Simulation summary

compound  symmetry  case  theory  remark  substitutional energy [eV]
Co2Al5  P63/mmc  W substituting for Co (12-fold site), 1 in 8  LDA  doubtful: it includes the strain energy of another functional's geometry  2.36
hexagonal Ga3N2As  P6_3mc  silicon incorporated on the gallium sublattice (next to 4 N), 1 in 24  N12  doubtful: it includes the strain energy of another functional's geometry  0.25
cubic LaPt4Ag  F-43m  copper incorporated on the platinum sublattice, 1 in 16  MACE-MPA-0 (machine-learned potential)  -  0.39
triclinic La13Zn2  P-1  gallium incorporated on the zinc sublattice, 1 in 4  HSE06  doubtful: it includes the strain energy of another functional's geometry  -0.59
orthorhombic TaW3S2Se6  Pmm2  tellurium incorporated on the selenium sublattice (site 1 of 3), 1 in 12  r²SCAN+rVV10  -  0.86
TaRhSi  Pnma  Nb substituting for Ta, 1 in 8  r2SCAN  -  -0.15
hexagonal BaFeO3  -  bromine incorporated on the iron sublattice (site 2 of 2), 1 in 6  HSE06  doubtful: the cell isn't fully relaxed  4.88
cubic Fe11Si5  Pm-3m  ruthenium incorporated on the iron sublattice (next to 3 Fe and 5 Si), 1 in 22  PET-OMat-S (machine-learned potential)  -  0.12
cubic HfMoFe4  F-43m  scandium incorporated on the hafnium sublattice, 1 in 4  TM  doubtful: it includes the strain energy of another functional's geometry  0.41
Cs2NaTlF6  Fm-3m  Si substituting for Tl, 1 in 4  PET-OMat-S+D3(BJ) (machine-learned potential)  -  -5.94
cubic Ti2Ni  Fd-3m  palladium incorporated on the nickel sublattice, 1 in 8  PBEsol  -  -0.16
tetragonal MgScPd4Ga2  P4/mmm  copper incorporated on the palladium sublattice, 1 in 16  PBEsol  -  1.07
tetragonal BaMg2AuAg  I4mm  strontium incorporated on the barium sublattice, 1 in 5  rev-vdW-DF2  doubtful: it includes the strain energy of another functional's geometry  0.04
CaZnAsCl  -  tellurium incorporated on the chlorine sublattice in a sheet, 1 in 8  LDA  doubtful: it includes the strain energy of another functional's geometry  3.36
chalcopyrite ZnSiAs2  I-42d  Pb substituting for Zn, 1 in 10  HSE06  -  2.45
tetragonal In3NSb2  I-4m2  cadmium incorporated on the indium sublattice (next to 4 Sb), 1 in 15  r2SCAN  -  0.38
monoclinic SnGe6Se3Te4  Cm  indium incorporated on the tin sublattice, 1 in 4  TM  doubtful: it includes the strain energy of another functional's geometry  0.21
triclinic ZnIn3AsTe4  P1  gallium incorporated on the zinc sublattice, 1 in 4  r2SCAN  doubtful  1.01
CsCl-type RhIn  -  sodium incorporated on the rhodium sublattice, 1 in 16  LDA  doubtful: it includes the strain energy of another functional's geometry  1.20
trigonal In2Bi2Se5  P-3m1  lead incorporated on the indium sublattice, 1 in 14  HSE06+D3(BJ)  doubtful: it includes the strain energy of another functional's geometry  -0.33
α-CdP2  -  magnesium incorporated on the cadmium sublattice, 1 in 8  vdW-DF3-opt1  -  -0.90
orthorhombic GeGa2O4  Ama2  cadmium incorporated on the gallium sublattice, 1 in 12  HSE06  -  2.83
MgVO3  Cmcm  Al substituting for Mg, 1 in 6  r²SCAN+D3(BJ)-ATM  -  0.67
Pb4S2SeTe  R-3m  Bi substituting for Pb (next to 3 S and 3 Se), 1 in 16  r²SCAN+SOC  -  0.86
Ba3Au4Al4  I-42m  Eu substituting for Ba, 1 in 9  PET-OMat-S (machine-learned potential)  -  -0.20
cubic La2Ir2O7  Fd-3m  sulfur incorporated on the oxygen sublattice (next to 4 La), 1 in 28  SCAN+rVV10  doubtful: it includes the strain energy of another functional's geometry  7.07
hexagonal perovskite BaNiO3  -  magnesium incorporated on the nickel sublattice, 1 in 6  SOGGA  -  -0.82
rhombohedral LiLuC2O6  R-3  lead incorporated on the lutetium sublattice, 1 in 4  PBEsol  -  7.14
GdAgCu4  F-43m  Li substituting for Cu, 1 in 16  r2SCAN  doubtful: it includes the strain energy of another functional's geometry  0.18
rhombohedral LaPdAuIn  R3m  lithium incorporated on the gold sublattice, 1 in 8  HSE06  -  0.64
orthorhombic LaTiO3  Pnma  Sr substituting for La, 1 in 8  PET-OMAD-S (machine-learned potential)  -  -1.28
V2AlC MAX phase  -  sulfur incorporated on the carbon sublattice, 1 in 8  r²SCAN+D3(BJ)  -  1.47